DFT results

Within transition-state theory on optB88-vdW//r2SCAN+rVV10, the reaction N-H* + Ru(EtCp)(dmpd) → N-Ru(EtCp)* + Hdmpd (Ru(EtCp)(dmpd) = (2,4-dimethylpentadienyl)(ethylcyclopentadienyl)ruthenium) at a full inhibitor layer of acetic acid (bound by AcOH + NH2* → C2H3O2* + NH3; 4.3 per nm²) on amorphous Si3N4 with 4.3 NH2 and 4.3 NH per 100 Å² of surface (1.16 nm² surface unit cell, gas-phase pressure of 10 Pa) (remark: not checked against measurements; from a constrained structure, not a true saddle; its edge-sharing tetrahedra may be unusually reactive; one patch of a glass that a learned potential made; the slab has a lower form; with estimated vibrations) is found to have a log₁₀ of the net reaction rate per surface site (s⁻¹) at 150 °C, side reactions ignored of -22.2, a log₁₀ of the net reaction rate per surface site (s⁻¹) at 250 °C, side reactions ignored of -18.1 and a log₁₀ of the net reaction rate per surface site (s⁻¹) at 350 °C, side reactions ignored of -15.3.
Within transition-state theory on rev-vdW-DF2//r2SCAN+rVV10, the reaction [C4H9S]* + MoCl5 → Cl* + [C4H9S]MoCl4 at a full inhibitor layer of butanethiol (bound by BuSH → C4H9S* + H*; 0.7 per nm²) on dehydrated a-SiO2 (1.4 free OH nm⁻², strained and exposed Si) (1.45 nm² surface unit cell, gas-phase pressure of 10 Pa) (remark: not checked against measurements; an unconfirmed saddle; one patch of a glass that a learned potential made; the slab has a lower form; with estimated vibrations) is found to have a log₁₀ of the net reaction rate per surface site (s⁻¹) at 250 °C, side reactions ignored of -3.0, a log₁₀ of the net reaction rate per surface site (s⁻¹) at 400 °C, side reactions ignored of -2.7 and a log₁₀ of the net reaction rate per surface site (s⁻¹) at 550 °C, side reactions ignored of -2.4.
Within transition-state theory on optB88-vdW//r2SCAN+rVV10, the reaction Ru(EtCp)2 → C14H17Ru* + H* (by C-H scission; Ru(EtCp)2 = bis(ethylcyclopentadienyl)ruthenium) at a full inhibitor layer of (dimethylamino)trimethylsilane (bound by SiMe3(NMe2) → SiC5H14N* + ½ H2; 1.9 per nm²), less one molecule per cell, on bare ruthenium(0001) (1.57 nm² surface unit cell, gas-phase pressure of 10 Pa) (remark: not checked against measurements; an unconfirmed saddle; assumes that the H is carried off; with estimated vibrations) is found to have a log₁₀ of the net reaction rate per surface site (s⁻¹) at 150 °C, side reactions ignored of 4.2, a log₁₀ of the net reaction rate per surface site (s⁻¹) at 250 °C, side reactions ignored of 4.1 and a log₁₀ of the net reaction rate per surface site (s⁻¹) at 350 °C, side reactions ignored of 4.1.
Within transition-state theory on rev-vdW-DF2//r2SCAN+rVV10, the reaction O-H* + GeCl4 → O-GeCl3* + HCl on amorphous Al2O3 with 7.2 OH per 100 Å² of surface (1.11 nm² surface unit cell, gas-phase pressure of 10 Pa) (remark: this method missed its lab check on sticking probabilities; includes a surface proton's move; one patch of a glass that a learned potential made; the slab has a lower form) is found to have a log₁₀ of the net reaction rate per surface site (s⁻¹) at 150 °C, side reactions ignored of 4.2, a log₁₀ of the net reaction rate per surface site (s⁻¹) at 250 °C, side reactions ignored of 3.7, a log₁₀ of the net reaction rate per surface site (s⁻¹) at 350 °C, side reactions ignored of 3.1 and a log₁₀ of the net reaction rate per surface site (s⁻¹) at 450 °C, side reactions ignored of 2.6.
Within transition-state theory on r2SCAN+rVV10, the reaction HfCp2Cl2 → C10H9Cl2Hf* + H* (by C-H scission; HfCp2Cl2 = dichlorobis(cyclopentadienyl)hafnium) at a full inhibitor layer of acetic acid (bound by AcOH → C2H3O2* + ½ H2; 7.4 per nm²), less one molecule per cell, on bare W(110) (1.48 nm² cell, gas at 10 Pa) (remark: not checked against measurements; from a constrained structure, not a true saddle; the final products' energy is unknown; with estimated vibrations) is found to have a log₁₀ of the net reaction rate per surface site (s⁻¹) at 150 °C, side reactions ignored of -45.8, a log₁₀ of the net reaction rate per surface site (s⁻¹) at 250 °C, side reactions ignored of -37.4 and a log₁₀ of the net reaction rate per surface site (s⁻¹) at 350 °C, side reactions ignored of -31.7.
The reaction O-H* + MoO2Br2 → O-MoOBr2(OH)* on amorphous HfO2 with 6.7 OH per 100 Å² of surface (1.19 nm² surface unit cell, gas-phase pressure of 10 Pa) was studied in transition-state theory on ωB97M-V//r2SCAN+rVV10 (remark: r2SCAN+rVV10 missed its lab check on sticking probabilities; one patch of a glass that a learned potential made; the product can fall back, so it assumes a further step that takes 1 s), where its log₁₀ of the net reaction rate per surface site (s⁻¹) at 150 °C, side reactions ignored equals -4.7, its log₁₀ of the net reaction rate per surface site (s⁻¹) at 250 °C, side reactions ignored equals -3.7, its log₁₀ of the net reaction rate per surface site (s⁻¹) at 350 °C, side reactions ignored equals -3.1 and its log₁₀ of the net reaction rate per surface site (s⁻¹) at 450 °C, side reactions ignored equals -3.4.